Compound	Symmetry	Case	Functional	Remark	Result	experiment
O$_{8}$ScSi$_{2}$Ta	I$\bar{4}$m2, no. 119	+2% uniaxial strain along [001]	optB86b-vdW	-	m$_{e}$* 1.68 m₀	-
ordered Sn$_{0.5}$Si$_{0.5}$O$_{2}$	P6$_{3}$mc, no. 186	-	SevenNet-0 (machine-learned potential)	-	formation enthalpy -2.0 eV atom⁻¹	-
aluminium arsenide	-	-3% uniaxial strain along [111]	DFT (PBE)	-	ε$_{s}$ 11	unstrained AlAs (zincblende, F-43m): static permittivity = 10.16
ordered PbS$_{0.5}$Se$_{0.5}$	P4/mmm, no. 123	+2% uniaxial strain along [001]	BLYP	-	E$_{strain}$ 3.243 meV per atom; uniaxial stress σ (positive in tension) 1.669 GPa	-
B$_{2}$GaIn$_{2}$Sb$_{5}$	Imm2, no. 44	-	MACE-MPA-0 (machine-learned potential)	-	bulk modulus B 54 GPa	-
CdZnSn2O6	R3	-	DFT (PBE)	-	arithmetic mean of the Voigt and Reuss shear moduli 37.53 GPa; VRH-averaged elastic modulus E 102.6 GPa; single-crystal elastic constant C11 247.7 GPa; single-crystal elastic constant C12 122.8 GPa; single-crystal elastic constant C13 74.28 GPa	-
ordered AlP$_{0.6}$As$_{0.4}$	R3m, no. 160	-	DFT (PBE)	-	V/N 22 A^3/atom	-
FeMnNi$_{6}$	P4/mmm, no. 123	-0.5% biaxial strain in the (001) plane	DFT (PBEsol)	-	V/N 11 A^3/atom	-
FH$_{3}$Na$_{4}$	Pm$\bar{3}$m, no. 221	-	rev-vdW-DF2	-	calculated smallest direct gap 4.857 eV	-
AlB$_{2}$Cr$_{2}$	Cmmm, no. 65	-	AM05	-	density of states N(E) averaged over approximately E$_{F}$ ± 0.2 eV 0.497 states/eV per atom	-
PtIrAlAs	Pmn21	-	DFT (PBE)	-	density 12.57 g/cm^3; average nearest-neighbor distance ⟨d$_{NN}$⟩ 2.533 Å; a 3.716 Å; cell parameter along the b axis 5.579 Å; c-axis lattice parameter 6.233 Å; average distance from the Ir site to its 10 nearest neighbors 2.733 Å	-
Bi$_{3}$SbTe$_{6}$	R3m, no. 160	-	DFT-LDA	doubtful: the gap is so narrow that the bands may be crossed or inverted	calculated smallest direct gap 0.114 eV	-
Ni$_{10}$Si$_{3}$Zn$_{3}$	Amm2, no. 38	-0.75% biaxial strain in the (010) plane	DFT (PBEsol)	-	V/N 11 A^3/atom	-
CaMoO$_{6}$Sn	P312, no. 149	-	MACE-MPA-0 (machine-learned potential)	-	lowest optical-branch frequency at the BZ center (negative for an imaginary mode) 54.79 1/cm	-
Cd$_{2}$GeO$_{8}$Sn$_{2}$	C2/m, no. 12	-	r2SCAN meta-GGA	-	calculated band-gap energy 1.3 eV	-
Mg4H7F	Amm2	-	PET-MAD-S 1.6 (machine-learned potential)	-	bulk modulus B 58 GPa	-